DFT results

[PBEsol] Ta3N5 in Cmcm, orthorhombic, -3% biaxial strain parallel to (001), zero out-of-plane strain: mean nearest-neighbour (NN) spacing = 1.951 Å, smallest first-neighbour distance of nitrogen = 1.913 Å, longest N bond length in the first coordination shell = 2.196 Å
[PBEsol] Ti2N2O in Cmc21, +1.5% uniaxial strain along [100], other dimensions held: mean nearest-neighbour (NN) spacing = 1.851 Å, smallest first-neighbour distance of oxygen = 1.821 Å, longest O bond length in the first coordination shell = 1.821 Å
[PBE] Ga3Al2N5 in I-4m2, +2% uniaxial strain along [100], other dimensions held: mean nearest-neighbour (NN) spacing = 1.947 Å, smallest first-neighbour distance of aluminum = 1.917 Å, longest Al bond length in the first coordination shell = 1.938 Å
[PBE] Sr2IrPdO6 in I4/m, tetragonal: mean nearest-neighbour (NN) spacing = 2.103 Å, cell parameter a = 5.402 Å
[PBE+D3(BJ)] HgSnSe3 in P3m1, +3.6% uniaxial strain along [11-20], other dimensions held: mean nearest-neighbour (NN) spacing = 2.724 Å, smallest first-neighbour distance of tin = 2.748 Å, longest Sn bond length in the first coordination shell = 2.864 Å
[PBEsol] Ag (remark: doubtful): mean nearest-neighbour (NN) spacing = 2.864 Å, mean bond length between the Ag site and its 12 nearest neighbours = 2.864 Å
[LDA] Zr4Si5P3 in Pm, monoclinic, at the lattice parameters of Zr4As5P3: mean nearest-neighbour (NN) spacing = 2.582 Å, average distance from the Si site to its first coordination shell = 2.710 Å
[PBEsol] ordered Sc0.8In0.2N in R-3m, rhombohedral, +1.6% biaxial strain parallel to (0001), zero out-of-plane strain: mean nearest-neighbour (NN) spacing = 2.265 Å, smallest first-neighbour distance of scandium = 2.242 Å, longest Sc bond length in the first coordination shell = 2.275 Å
[PBE] hcp Cu: mean nearest-neighbour (NN) spacing = 2.570 Å, cell parameter a = 2.571 Å, c = 4.195 Å, mean bond length between the Cu site and its 12 nearest neighbours = 2.570 Å
[PBE] CoNiGeSi in Pmc2_1, orthorhombic, -2.25% biaxial strain parallel to (100), zero out-of-plane strain: mean nearest-neighbour (NN) spacing = 2.279 Å, smallest first-neighbour distance of silicon = 2.265 Å, longest Si bond length in the first coordination shell = 2.690 Å
[PBE] PdNiGe2 in Pmn2_1, orthorhombic, +1% [001] uniaxial strain, lateral dimensions fixed: mean nearest-neighbour (NN) spacing = 2.446 Å, smallest first-neighbour distance of nickel = 2.457 Å, longest Ni bond length in the first coordination shell = 2.948 Å
[r2SCAN] KSrCO3F in P-6m2, hexagonal, at the lattice parameters of KCaCO3F: mean nearest-neighbour (NN) spacing = 1.772 Å, mean bond length between the Sr site and its 2 nearest neighbours = 2.234 Å